Computed values

PW6B95-D3(BJ)//ωB97X-D3(BJ) predicts that the pre-reaction complex of the gas-phase ligand exchange InF3 + SiH2Cl2 → InHF2 + SiHCl2F (multiplicity: singlet) (remark: not checked against measurements) has a relative enthalpy at 298 K (vs. separated reactants) of -58.4 kJ mol⁻¹.

r2SCAN+rVV10 gives the reaction Y-O-H* + SiCl4 → Y-O-SiCl3* + HCl (next cycle's ligand exchange; following O-H* + YCp3 → O-Y(C5H5)2* + CpH and then O-Y(C5H5)2* + H2O → O-Y(C5H5)(OH)* + CpH and then O-Y(C5H5)(OH)* + H2O → O-Y(OH)2* + CpH; the grafted Y is bonded to three O and one OH of the surface) on α-cristobalite SiO2(101) with 4.9 single silanols per nm² (1.63 nm² cell) (remark: a surface group had already gained or lost an atom, unlike in the equation; the starting fragment isn't quite the equation's) a reaction-induced change in the cell's outward surface dipole, with any gaseous byproduct removed, relative to the surface before the step of -0.24 e Å.

r2SCAN+rVV10 predicts that a single Mg adatom on Ir(100) (remark: this method missed its lab check on barriers) has an Ed (hopping, easiest direction) of 0.661 eV.

a mean-field microkinetic model on RPBE//rev-vdW-DF2 (worse than guessing on published processes) gives thermal ALD of NiAl on Al-terminated NiAl(100) from Ni(dmap)2, then AlH3(N(CH3)3) (doses: 10 Pa for 2 s then 100 Pa for 10 s, with 5 s purges, dmap: 1-dimethylamino-2-propoxide) (remark: this model missed its lab check; growth from the precursor alone may be false; the precursor already loosens a ligand as it lands; the model has no sink for the precursor's carbon, so any that stays limits growth; saturation is unsure, as dense layers rebuild the surface; the cycles deposit an excess of the co-reactant's metal, off the film's composition, with solid Al2O3 favoured; the amount may depend on the film's assumed reach; the co-reactant alone keeps depositing its own metal) a net growth per cycle (GPC) of Al at 100 °C of 880 atoms/nm² and a net growth per cycle (GPC) of Ni at 100 °C of 26 atoms/nm².

HSE06 (partly with r2SCAN force constants) + T-matrix and Boltzmann transport gives a Cr(C) center in beta-SiC (q = +2, spin moment 2 μB, Cr relaxed off-site into an interstitial-vacancy-like configuration, defect density 1e20 cm⁻³, T = 300 K, RTA without phonon-carrier scattering) (remark: the same calculation in r2SCAN missed its lab check on dopants that give free carriers; the defect's scattering is probably a little low; leaves out scattering by the defect's spin or reorientation; may not be converged in the phonon mesh; from a small supercell, whose images affect the defect strongly; the force constants are rough) a frequency below which phonons contribute 50% of κL of 1.9 THz and a phonon mean free path ℓ at which the normalised accumulated κ is 50% of 3300 nm.

optB86b-vdW on r2SCAN geometries gives Ru migration by the vacancy mechanism in TaN (P-62m) (on Ta's site, paired with a vacancy of Ta) (remark: the same calculation in r2SCAN missed its lab check; may not be converged with the cell's size) an activation energy for diffusion with a frozen-in vacancy concentration of 3.53 eV.

HSE06 hybrid DFT predicts that the (Al(Hf) + H(i)) complex in HfZrO4 (Pc, No. 7) (polar orthorhombic phase, Hf and Zr in alternate (001) planes, charge +1, spin 1/2, about C1 symmetry, nucleus: Zr with 7 O at 2.04 to 2.29 Å, 2.28 Å from the atom with the most spin) (remark: a lower, rearranged state exists; the isotropic part is numerically unsure by about 3 MHz; the isotropic part lacks core polarization) has an isotropic hyperfine parameter a for zirconium-91 of 8.90 MHz.

r2SCAN meta-GGA gives the (Cd(In) + H(i)) complex in InP (charge 0, C3v symmetry, local vibrational mode: the 3rd highest of 3 found about its light atoms, mostly of atoms other than the defect's H, in a phonon gap) (remark: its lab check passed, but had no case like this) a H→D isotope shift of the defect's harmonic vibrational frequency of -2.5 1/cm and a harmonic frequency ratio r = ω(H)/ω(D) for deuterium substitution of the defect's hydrogen of 1.011.